Simulation summary

Compound & Symmetry & System & Functional & Remark & Effective mass of electrons [m0] \\
\hline
MgScAlHfO6 & R3 & - & r2SCAN+rVV10 & - & 1.93 \\
Pb$_2$SeTe & Cm & - & DFT (LDA) & doubtful: the gap is so narrow that the bands may be inverted & 0.11 \\
CaZrP$_2$O$_8$ & C2/m & - & DFT-PBEsol & - & 1.52 \\
K3MnCl5 & I4/mcm & - & DFT (r2SCAN) & doubtful & 4.95 \\
C$_2$N$_2$S$_2$Se & Pnma & +3.6% biaxial strain in the (001) plane & rVV10 & doubtful & 0.81 \\
PtSn4S8Se2 & P3m1 & - & r2SCAN+rVV10 & - & 0.56 \\
Ga$_5$Al$_3$Se$_7$S & P3m1 & - & rev-vdW-DF2 & - & 0.20 \\
Ta$_3$NbO$_{10}$ & Cm & - & vdW-DF & doubtful & 0.46 \\
Mg$_2$ZnO$_3$ & P2$_1$/m & - & hybrid DFT (HSE06) & - & 0.34 \\
SiCl$_4$ & C2/c & - & DFT (LDA) & - & 1.89 \\
SnSi$_3$O$_6$ & R3 & - & hybrid DFT (HSE06) & - & 1.29 \\
C6H10N4O & P-1 & - & r2SCAN+rVV10 & - & 2.61 \\